* ordered Bi₂Se₀.₅S₂.₅ (space group Pm, #6), 2D sheet, 1-layer-thick film: r2SCAN+D4 (remark: doubtful) EA 5.05 eV
* Te2GeO6 (space group P21/c), (010) surface, 10.3 Å film: PBEsol+D3(BJ) EA 4.22 eV
* AlGaIn₃Sb₅ (112̄0) (space group R3m, #160), 9.0 Å thin film: r²SCAN EA 3.85 eV
* MnCdSe₂ (112̄0) (space group R3m, #160), 6.4 Å thin film: GGA-PBEsol EA 4.43 eV
* layered perovskite TiLaLiO₄ (100), 7.5 Å thin film: r²SCAN EA 1.95 eV
* MoSSe (space group P-3m1), sheet, 2 layers: DFT-LDA EA 3.96 eV
* Pt₃SSe₅ (space group Cm, #8), 2D sheet, 2 monolayers: r2SCAN+rVV10 (remark: doubtful) EA 4.57 eV
* ScAlN2 (space group P3m1), (11-20) surface, 10.0 Å film: GGA-PBEsol EA 2.10 eV
* Al₅PAs₃Sb (010) (space group Cm, #8), 4.1 Å thin film: r²SCAN EA 3.62 eV
* ZnCd₂S₂Se (100) (space group I4̄m2, #119), 8.1 Å thin film: WC EA 4.27 eV
* α-MoO3 (space group Pnma), sheet, 1 layer: vdW-DF-cx EA 6.74 eV [measured: MoO3 (Pnma): electron affinity = 6.4 eV]
* InGaSSe, sheet: HSEsol (remark: doubtful) EA 4.42 eV